Ag3As2O8Sc (C2/m, #12) (uniaxial [010] strain of +3%, laterally clamped) was studied in r2SCAN, where its energy relative to the unstrained cell equals 5.664 meV/atom and its uniaxial stress, positive in tension equals 4.420 GPa.
TiCuRhGa (F-43m) was studied in r²SCAN+SOC, where its formation energy equals -0.56 eV/atom.
Within MACE-MPA-0 (machine-learned potential), antiperovskite InNTi3 (uniaxial [001] strain of +4.5%, laterally clamped) (remark: without LO-TO splitting) is found to have a highest zone-center phonon of 353 cm-1.
Within LDA, Ca2PbWO6 (C2/m) (remark: doubtful: it includes the strain energy of another functional's geometry) is found to have an energy of mixing from Ca3WO6 and Pb3WO6 in the C2/m structure of 58.15 meV/atom.
AlBInP3 (Cm, #8) (-1.2% strain applied along the [010] axis) was studied in PET-MAD-S 1.6 (machine-learned potential), where its volume equals 18.5 Å³/atom.
Mg2Cd2Sn2Se5S (Cm) was studied in r²SCAN+D3(BJ)-ATM, where its theoretical band gap equals 0.44 eV.
Hg4TeSe3 (Pm) was studied in rVV10, where its volume equals 30.3 Å³/atom.
Within r2SCAN, Sr6S5Se (C2/m) (+0.75% biaxial strain in the (001) plane) is found to have a lowest optical phonon at the zone centre (negative if imaginary) of 95.71 cm⁻¹.
Within LDA, CdMgSe2 (Pmn21, #31) is found to have a lowest optical phonon at the zone centre (negative if imaginary) of 43.79 cm⁻¹.
TaSnSe2 (P-6m2) was studied in rev-vdW-DF2, where its bulk modulus equals 63 GPa.
Within B1WC, InAs (P42/mnm) (remark: doubtful: the run may have ended in a false, metastable or unconverged electronic or spin state) is found to have a theoretical band gap of 0.00 eV. In experiments on InAs (cubic, F-43m), the band gap is 0.36 eV (300 K).
C3Si2Ti (I-4m2, #119) (uniaxial [001] strain of +1.5%, laterally clamped) was studied in r²SCAN0, where its theoretical band gap equals 2.51 eV.